Simulation summary

HSE run on BN [F-43m], S on N's site next to S on N's site finished: defect magnetic moment μ in the q = +2 state = 0 μ_B, defect magnetic moment μ in the q = 0 state = 0 μ_B
r²SCAN run on Zn3GaAlSe6 (11-20) surface [R3], terminated by Se (out of Zn2Se3) over Zn and, on the other side, terminated by Zn2Se2 (out of Zn2Se3) over GaAlSe3 finished: average surface energy of the two slab faces = 0.48 J/m^2, energy of filled surface states above the top of the valence band = 0.18 eV, mean tensile surface stress averaged over in-plane directions = 0.1 N/m
HSE run on tetragonal LaVO4 [I41/amd], (110) surface, ending in 2 O over LaV, from the bulk band edges finished: ionization potential (IP) = 8.4 eV
r²SCAN with HSE06 band edges run on stannite-type CuZn2InS4, Cu_{Zn} finished: (0/-1) thermodynamic transition level above the valence band edge = 0.90 eV, (0/-1) thermodynamic transition level below the conduction band edge = 1.14 eV
r²SCAN+rVV10 run on HgUO2(TeO3)2 [C2/m] finished: electron affinity (EA) of a single layer = 3.05 eV, vertical distance between the top and bottom atoms of a layer = 4.77 Å, interlayer spacing in the crystal = 5.82 Å, min. interlayer contact length = 2.88 Å
r²SCAN+rVV10 run on PrErH2Cl4 [P-6m2] (remark: 4f levels left out) finished: hull distance = 31 meV per atom, density = 4.61 g/cm³
r²SCAN run on zircon-type holmium phosphate (101) surface, terminated by Ho over 2 O, from the bulk band edges (remark: 4f levels left out) finished: ionization potential (IP) = 5.6 eV
r²SCAN+rVV10 with HSE06 band edges run on molybdenum sulfide selenide [P-3m1], S_{i}, at the chemical potential limit most favorable to the defect (remark: further charges may be stable) finished: E_f(q = 0, EF = E_VBM) = 3.11 eV, E_f(q = -2, EF = E_VBM) = 5.79 eV
r²SCAN run on V3Te [Pm-3n], (100) surface, ending in half a plane of V over V2Te finished: Δz of surface V (positive away from the slab center) = -0.33 Å
r²SCAN+rVV10 run on NH4Y(C2O4)(SO4)·H2O [P2_1/c], self-trapped electron polaron finished: E_trap = 1.19 eV, level depth from the CBM (E_CBM − E) = 2.55 eV, energy cost of the lattice distortion = 1.36 eV, migration barrier = 0.42 eV
HSE run on tetragonal strontium magnesium molybdate (001) surface, terminated by Sr2O2 over MgMoO4, from the bulk band edges finished: conduction band minimum below the vacuum level = 1.9 eV
r²SCAN run on CaCl2-type platinum dioxide finished: dNN(Pt–O) = 2.00 Å
HSE run on ZnPdPt2O6 (110) surface [Cmmm], terminated by a half-occupied layer of ZnPt over 2 O, from the bulk band edges finished: conduction band minimum below the vacuum level = 3.5 eV
r²SCAN run on ZnSbAsO6 (10-13) surface [P-31c], terminated by a half-occupied layer of O over O, As, O, Zn, O, As, O, 2 O and SbO2 and, on the other side, terminated by a half-occupied layer of O over SbO2, Zn, SbO2, 2 O and O finished: average surface energy of the two slab faces = 0.84 J/m^2, energy of filled surface states above the top of the valence band = 0.53 eV, mean tensile surface stress averaged over in-plane directions = 0.6 N/m
r²SCAN run on Li4Sr3Si2N6 (11-1) surface [C2/m], terminated by Li over LiSrN, from the bulk band edges finished: ionization potential (IP) = 2.6 eV
r²SCAN+rVV10 run on Cs4MnAs2S8 (010) surface [P-1], terminated by Cs over 2 S finished: sphere-integrated magnetic moment of the topmost manganese atoms = 4.37 μ_B
r²SCAN+rVV10 run on CuTaNbS4 [P3m1] finished: atomic volume = 18 Å³/atom
r²SCAN with HSE06 band edges run on calcium hydroxychloride [P6_3mc], O_{Cl} (remark: further charges may be stable) finished: (0/-1) thermodynamic transition level above the valence band edge = 2.35 eV, (0/-1) thermodynamic transition level below the conduction band edge = 4.55 eV
HSE run on LiCaYBr6 [P-31c], Ca_{Y} (remark: further charges may be stable) finished: (+1/0) thermodynamic transition level above the valence band edge = 0.53 eV, (+1/0) thermodynamic transition level below the conduction band edge = 4.69 eV, (0/-1) thermodynamic transition level above the valence band edge = 0.62 eV, (0/-1) thermodynamic transition level below the conduction band edge = 4.60 eV
r²SCAN run on BaNiIn [C2/m], (20-1) surface, ending in Ba over In finished: work function φ = 1.9 eV
HSE run on orthorhombic perovskite LaTmO3, Mn_{Tm} (remark: further charges may be stable; 4f levels left out) finished: (+1/0) thermodynamic transition level above the valence band edge = 2.05 eV, (+1/0) thermodynamic transition level below the conduction band edge = 4.40 eV, (0/-1) thermodynamic transition level above the valence band edge = 2.71 eV, (0/-1) thermodynamic transition level below the conduction band edge = 3.74 eV, (-1/-2) thermodynamic transition level above the valence band edge = 6.42 eV, (-1/-2) thermodynamic transition level below the conduction band edge = 0.03 eV
r²SCAN run on BaCuP2O7 (010) surface [P-1], terminated by 2 O over Cu finished: surface energy = 0.2 J/m^2
r²SCAN run on HfRhCu2 (112) surface [I4/mmm], terminated by HfRhCu2 over HfRhCu2 finished: surface energy = 1.9 J/m^2
r²SCAN+rVV10 run on SbAs3Se6 (10-2) surface [P2_1/m], terminated by Se over Sb finished: Δz of surface Se (positive away from the slab center) = 0.03 Å